First-principles data

| compound | system | functional | remark | result |
|---|---|---|---|---|
| baddeleyite-type HfO₂ | Zr-on-Hf substitution neighboring a C-on-O substitution, charge +3, at a 3-fold site of O, C1 symmetry, local vibrational mode: the highest of 2 | r2SCAN meta-GGA | its lab check passed, but had no case like this | harmonic wavenumber 1032 cm-1; harmonic wavenumber (¹³C in place of ¹²C at the defect's C) 1008 cm-1; harmonic wavenumber (¹⁸O in place of ¹⁶O at an O 1.39 Å from the defect's C) 1015 cm-1 |
| clean, 2×1-reconstructed (001) face of silicon | band of the scissor of PH2 bonded to Ge (one mode per cell) at the reacting site after the step PH3(g) → PH2* + H* (at the two atoms of one dimer (bare Ge and bare Ge)), 2.4 nm² cell | DFT (PBEsol) | the product may have lower forms | harmonic wavenumber 1029 cm-1 |
| a-SiO₂ terminated by OH at an areal density of 4.1 nm⁻² | gain peak (mostly the O-H stretch of hydrogen-bonded OH bonded to Si; the lower in wavenumber of 2 such) in the infrared difference spectrum (after less before, reacting groups only, field normal to the surface, 20 cm-1 line width) of the step O-H* + SiMe2(NMe2)2 → O-SiMe(NMe2)2* + CH4, 1.5 nm² cell | r²SCAN+rVV10 | such values missed their lab check in r2SCAN+rVV10; one small patch, and a learned potential made the glass; the product may have lower forms | harmonic wavenumber 2836 cm-1 |
| gaseous H2Se⁺ | doublet, cation of: hydrogen selenide | ωB97X-D3(BJ) | - | harmonic wavenumber (mode 1 of 3 in ascending order) 1066 cm-1; harmonic wavenumber (mode 2 of 3 in ascending order) 2424 cm-1; harmonic wavenumber (mode 3 of 3 in ascending order) 2428 cm-1 |